Simulation summary

According to PET-MAD-S 1.6 (machine-learned potential), HfCo6Ge6 [P6/mmm] (under biaxial strain of -1.6% in the (10-10) plane) has an energy relative to the unstrained cell of 8.403 meV/atom and a mean in-plane stress, positive in tension of -6.803 GPa. According to rVV10, C16H4Br4N4 [P-1] (under biaxial strain of +2.4% in the (100) plane) has an energy relative to the unstrained cell of 1.686 meV/atom and a mean in-plane stress, positive in tension of 0.730 GPa. According to r2SCAN, Sr4Li3AgTe4F4 [I-42m] (-3% uniaxial strain along [110]) has an energy relative to the unstrained cell of 4.962 meV/atom and a uniaxial stress, positive in tension of -2.299 GPa. According to SevenNet-l3i5 (machine-learned potential), GdCoPb5 [P4/mmm] (under biaxial strain of +2% in the (001) plane) has an energy relative to the unstrained cell of 3.836 meV/atom and a mean in-plane stress, positive in tension of 1.064 GPa. According to r2SCAN, Ba2Cu4Sn3Bi [P-4m2] (under biaxial strain of +1% in the (100) plane) has an energy relative to the unstrained cell of 1.421 meV/atom and a mean in-plane stress, positive in tension of 0.950 GPa. At the rVV10 level, C6H6N4O2 [P-1] (under biaxial strain of -2% in the (100) plane) shows an energy relative to the unstrained cell of 0.967 meV/atom and a mean in-plane stress, positive in tension of -1.036 GPa. According to rev-vdW-DF2, HgGaBr4 [P-1] (under biaxial strain of +4.5% in the (001) plane, other dimensions fixed) has an energy relative to the unstrained cell of 7.035 meV/atom and a mean in-plane stress, positive in tension of 0.765 GPa. At the PET-OMat-S (machine-learned potential) level, AgGaS2 [P3m1] (+1.5% uniaxial strain along [11-20]) shows an energy relative to the unstrained cell of -1.623 meV/atom and a uniaxial stress, positive in tension of -0.418 GPa. At the rigid-ion Morse (force field) level, ZrSnSi2O8 [I-4] (+1.5% biaxial strain in the (001) plane) shows an energy relative to the unstrained cell of 7.493 meV/atom and a mean in-plane stress, positive in tension of 7.787 GPa. At the PET-OMAD-S (machine-learned potential) level, Sn2MgO3 [Pmn21] (under biaxial strain of +1% in the (001) plane) shows an energy relative to the unstrained cell of 0.907 meV/atom and a mean in-plane stress, positive in tension of 0.582 GPa. According to MACE-MPA-0 (machine-learned potential), TiAu6Sn [C2/m] (under biaxial strain of +2.25% in the (001) plane, other dimensions fixed) (remark: doubtful: it relaxed to a cell whose proportions differ from the given one's by over 8%) has an energy relative to the unstrained cell of 12.82 meV/atom and a mean in-plane stress, positive in tension of 4.513 GPa. According to PBEsol, Au2SnSb2 [R-3m] (under biaxial strain of -1.5% in the (0001) plane) (remark: doubtful) has an energy relative to the unstrained cell of 1.269 meV/atom. At the r2SCAN level, YScN2 [C2] (under biaxial strain of -1% in the (010) plane) shows an energy relative to the unstrained cell of 3.708 meV/atom and a mean in-plane stress, positive in tension of -4.338 GPa. At the SevenNet-l3i5 (machine-learned potential) level, V2OF5 [C2] (under biaxial strain of -3.6% in the (001) plane) shows an energy relative to the unstrained cell of 3.181 meV/atom and a mean in-plane stress, positive in tension of -1.087 GPa. According to MACE-MPA-0 (machine-learned potential), Co2NiAg3 [P3m1] (under biaxial strain of -1% in the (0001) plane) has an energy relative to the unstrained cell of 2.723 meV/atom and a mean in-plane stress, positive in tension of -3.064 GPa. According to rSCAN, hexagonal-diamond germanium [P63/mmc] (under biaxial strain of +3% in the (11-20) plane) has an energy relative to the unstrained cell of 20.91 meV/atom and a mean in-plane stress, positive in tension of 4.572 GPa.